Crystal; Space group; Theory; Result
Fr2CuAsBr6; Fm-3m; r²SCAN+rVV10; maximum bromine nuclear quadrupole resonance (NQR) frequency 148 MHz
KBaIrH₆; No. 216; DFT (r2SCAN); maximum hydrogen nuclear quadrupole resonance (NQR) frequency 0.063 MHz
CeMn3Cr4O12; Im-3; r²SCAN+U; maximum oxygen nuclear quadrupole resonance (NQR) frequency 1.09 MHz
Sr₂CuTaO₆; No. 225; DFT (r2SCAN); maximum oxygen nuclear quadrupole resonance (NQR) frequency 1.20 MHz
Ba2PtTiO6; Fm-3m; DFT (r2SCAN); maximum oxygen nuclear quadrupole resonance (NQR) frequency 2.45 MHz
Ba2GaNbO6; Fm-3m; DFT (r2SCAN); maximum oxygen nuclear quadrupole resonance (NQR) frequency 0.859 MHz
Ba2ZnPtO6; Fm-3m; DFT (r2SCAN); maximum oxygen nuclear quadrupole resonance (NQR) frequency 2.38 MHz
Ra₂ScUO₆; No. 225; r²SCAN+U; maximum oxygen nuclear quadrupole resonance (NQR) frequency 0.006 MHz
Ba₂AgBiO₆; No. 225; DFT (r2SCAN); maximum oxygen nuclear quadrupole resonance (NQR) frequency 3.22 MHz
Rh₄InBi₁₂; No. 204; r²SCAN+rVV10; maximum bismuth nuclear quadrupole resonance (NQR) frequency 59.1 MHz
Rb₂NaIrH₆; No. 225; DFT (r2SCAN); maximum hydrogen nuclear quadrupole resonance (NQR) frequency 0.065 MHz
NaYbIrH₆; No. 216; DFT (r2SCAN); maximum hydrogen nuclear quadrupole resonance (NQR) frequency 0.060 MHz
K₂GdIrO₆; No. 225; DFT (r2SCAN); maximum oxygen nuclear quadrupole resonance (NQR) frequency 1.15 MHz
Ba2BiPtO6; Fm-3m; DFT (r2SCAN); maximum oxygen nuclear quadrupole resonance (NQR) frequency 2.73 MHz
Cs₂RbCoCl₆; No. 225; r²SCAN+U+rVV10; maximum chlorine nuclear quadrupole resonance (NQR) frequency 16.7 MHz
Sr2RhTaO6; Fm-3m; DFT (r2SCAN); maximum oxygen nuclear quadrupole resonance (NQR) frequency 1.31 MHz
Rb₂NaMnBr₆; No. 225; r²SCAN+U+rVV10; maximum bromine nuclear quadrupole resonance (NQR) frequency 101 MHz
Fr₂NaScCl₆; No. 225; r²SCAN+rVV10; maximum chlorine nuclear quadrupole resonance (NQR) frequency 5.68 MHz
Ra₂CaPoO₆; No. 225; DFT (r2SCAN); maximum oxygen nuclear quadrupole resonance (NQR) frequency 2.00 MHz
Zr₂Pd₂Cu₂InGa; No. 115; DFT (r2SCAN); maximum gallium nuclear quadrupole resonance (NQR) frequency 0.877 MHz
Ba₂ThIrO₆; No. 225; DFT (r2SCAN); maximum oxygen nuclear quadrupole resonance (NQR) frequency 1.03 MHz
CsNaThCl6; P-31c; r²SCAN+rVV10; maximum chlorine nuclear quadrupole resonance (NQR) frequency 2.56 MHz
Cs₂TlRhBr₆; No. 225; r²SCAN+rVV10; maximum bromine nuclear quadrupole resonance (NQR) frequency 152 MHz
Ba2CaRuO6; Fm-3m; DFT (r2SCAN); maximum oxygen nuclear quadrupole resonance (NQR) frequency 0.685 MHz